Computed values

[G0W0@ωB97X-D3(BJ)//ωB97X-D3(BJ)] gaseous Mo(CO)3(NH3), name: amminetricarbonylmolybdenum (remark: not checked against measurements): binding energy of occupied level 1 counted down from the HOMO, degenerate levels counted once = 7.3 eV, binding energy of occupied level 2 counted down from the HOMO, degenerate levels counted once = 7.6 eV, binding energy of occupied level 3 counted down from the HOMO, degenerate levels counted once = 13.0 eV, binding energy of occupied level 4 counted down from the HOMO, degenerate levels counted once = 13.4 eV, binding energy of occupied level 5 counted down from the HOMO, degenerate levels counted once = 13.7 eV, binding energy of occupied level 6 counted down from the HOMO, degenerate levels counted once = 14.0 eV
[r2SCAN] diffusion of Zn along the coincidence interface between Ir(111) and Ti-terminated TiN(111), near-coincidence 16:13 cell, rotated through 13.9°, TiN layer under 0.8% and 0.8% in-plane strain (remark: this method missed its lab check; an idealized interface): relative energy of substitutional Zn, referenced to the most stable Zn state there = 0.00 eV
[RPBE//rev-vdW-DF2] decomposition of *HCOOH to *HCO and *OH on CO-modified Rh(211) (CO coverage 9.4 nm⁻²), lateral cell area: 1.07 nm²: reverse E_a relative to isolated adsorbed products = 1.45 eV, saddle-point energy with respect to the gaseous reactant = 2.87 eV, TS energy shift, covered minus clean surface, gas-referenced = 2.35 eV
[binary-encounter-Bethe (BEB) theory on G0W0 levels//ωB97X-D3(BJ)] gaseous WOCl4, name: tetrachlorooxotungsten (remark: not checked against measurements): k_ion (Maxwellian electrons, k_BT = 2 eV) = 2.8e-16 m³/s, k_ion (Maxwellian electrons, k_BT = 3 eV) = 3e-15 m³/s, k_ion (Maxwellian electrons, k_BT = 5 eV) = 2.3e-14 m³/s, k_ion (Maxwellian electrons, k_BT = 10 eV) = 1.3e-13 m³/s
[harmonic transition-state theory on rev-vdW-DF2] reaction SiH2F2* → SiH2F* + F* on Si-terminated ZrSi2(021) (axes c < a < b) (remark: this method missed its lab check on barriers; DFT didn't follow the whole path): base-10 logarithm of the forward reaction rate constant in s⁻¹ at 200 °C = 8.4, base-10 logarithm of the forward reaction rate constant in s⁻¹ at 300 °C = 9.0, base-10 logarithm of the forward reaction rate constant in s⁻¹ at 400 °C = 9.4, log10 of the site-normalized backward rate constant in s⁻¹ at unit coverages, 300 °C = 2.1, log10 of the reactive uptake coefficient per gas-surface collision at T = 300 °C = -4.2
[LDA on r2SCAN+rVV10 geometries] polar o-phase (Pca21) Hf0.5Zr0.5O2 (001) film with 6 layers of metal ions and vacuum on both sides, polar c axis, alternating Hf and Zr planes, 2 H2O adsorbed on each surface per 26 Å² cell, surfaces labeled by the as-cut polarization (remark: not checked against measurements; the film left that phase as it relaxed, and what it became depends on the search; sensitive to the arrangement of H): vacuum level of the positively polarized surface relative to the negatively polarized surface = -0.44 eV
[r2SCAN ΔSCF on r2SCAN+rVV10 geometries] clean Co(0001), Cl atom (in ClHSi; bonded to Si) of reacted SiH3Cl (split into ClH2Si (on Co) and H (on Co)), coverage = 1.19/nm2 (remark: its lab check passed, but had no case like this; other products may be lower): binding energy of the Cl 2p3/2 photoemission line (zero at the Fermi level, calibrated using one measured line) = 199.43 eV
[optB88-vdW on rev-vdW-DF2 geometries] bare Au(111), ordered monolayer of the amine C18H39N (R-NH2 → RNH2*, R = octadecyl), 4.58 molecules per nm², 1 per cell (remark: not checked against measurements; without the herringbone reconstruction): energy of reaction per attached molecule starting from the unfunctionalised substrate and the gas (negative if downhill) = -2.56 eV
[DD-PBE0 on HSE06 geometries] alpha-GaN, Ca_Ga–In_Ga, charge 0, spin 1/2, about C1 symmetry, nucleus: N with 4 Ga at 1.92 to 1.96 Å, 2.88 Å from the atom with the most spin: isotropic hyperfine parameter A_iso of ¹⁴N = 3.42 MHz, ¹⁴N anisotropic hyperfine constant b (A∥ = a + 2b) = 3.64 MHz, ¹⁴N quadrupole coupling constant e²qQ/h = 0.27 MHz, integrated spin magnetization in the atom's Voronoi volume = 0.065 electrons
[transition-state theory with Eckart tunneling on ωB97M-V//ωB97X-D3(BJ)] the gas-phase addition Nb((CH3)3CN)(N(CH3)2)3 + Si2H6 → Nb(SiH3NC(CH3)3)(N(CH3)2)3(SiH3) (remark: not checked against measurements; may be far slower at low pressure): log10 of the ratio of reaction rate to collision rate at 100 °C in the high-pressure limit = -19.2, log10 of the ratio of reaction rate to collision rate at 200 °C in the high-pressure limit = -16.6, log10 of the ratio of reaction rate to collision rate at 300 °C in the high-pressure limit = -14.8, log10 of the ratio of reaction rate to collision rate at 400 °C in the high-pressure limit = -13.6
[HSE06] Ge vacancy near the GeO2/Ge(001) interface, 7.9 Å deep on the Ge side of interface 1, 4 Ge bonds at the site (remark: one site in one model): net spin polarization N↑ − N↓ in charge state 0 = 0.00 μ_B, shortest Ge···Ge separation across the vacancy, charge state 0 = 3.12 Å
[PBEsol on HSE06 geometries] monoclinic Ga2O3, Ca_Ga, charge 0, spin 1/2, on the Ga site with 6 O at a mean 2.00 Å, about C1 symmetry, nucleus: Ca with 6 O at 2.14 to 2.32 Å, part of the defect, 2.32 Å from the atom with the most spin: ⁴³Ca nuclear quadrupole coupling constant = -3.29 MHz, integrated spin magnetization in the atom's Voronoi volume = -0.003 electrons
[DD-PBE0 on HSE06 geometries] monoclinic HfO2, Al_Hf–Ta_Hf, charge +1, spin 1/2, about C1 symmetry, nucleus: O with 1 Al at 2.08 Å and 2 Hf at 2.28 to 2.31 Å, with the most spin (remark: a lower, rearranged state exists): ¹⁷O isotropic hyperfine coupling constant = -48.0 MHz, ¹⁷O dipolar hyperfine coupling T (A∥ = a_iso + 2T) = -126 MHz, e²qQ/h for ¹⁷O = -14.0 MHz, integrated spin magnetization in the atom's Voronoi volume = 0.858 electrons
[r2SCAN] amorphous Ga-Zn oxide (Ga:Zn = 5:1), Ga atom (neighbours O at 1.84, 1.87, 1.92, 1.97 and 2.06 Å; nearest metal Ga at 2.76 Å; 4.27 Å from the defect) at interstitial H (charge 0; as unbonded H; nearest metals Zn at 2.4 Å, Ga at 2.6 Å, Ga at 2.7 Å, Ga at 2.7 Å and Ga at 2.8 Å) (remark: a learned potential made the glass; this form is never the stable one in HSE06): integrated s spin density within the atom's PAW sphere = 0.001 electrons, p contribution to the atom's net spin in its projector augmented-wave (PAW) sphere = 0.002 electrons, d-orbital spin population in the atom's PAW sphere = 0.001 electrons
[r2SCAN ΔSCF on r2SCAN+rVV10 geometries] (0001)-oriented β-Si3N4 with surface concentrations of 6.0 × 10¹⁴ OH/cm² and 6.0 × 10¹⁴ NH/cm², surface O atom (bonded to Si, and to W of the adsorbate; accepting 2 H bonds from N; 0.1 Å below the adsorbate-free surface's top heavy atom) beside intact adsorbed WF6, coverage = 0.67/nm2 (remark: its lab check passed, but had no case like this; the surface is metastable, as it has a lower form; a bond of the surface opens): O 1s BE (vs. E_vac of the adsorbate-free surface, one-point calibration to experiment) = 537.12 eV
[r2SCAN+rVV10//rev-vdW-DF2] reaction Ni(CH2CHCH2)(Cp)* → Ni(Cp)* + CH2CHCH2* on Si-terminated NiSi2(111) precovered with 5.2 CH3 per nm², lateral cell area: 1.15 nm² (remark: the same calculation in rev-vdW-DF2 missed its lab check on clean surfaces' barriers; DFT didn't follow the whole path): E_a from the adsorbed reactant = 0.74 eV, saddle-point energy with respect to the gaseous reactant = -0.18 eV, TS energy shift, covered minus clean surface, gas-referenced = 1.33 eV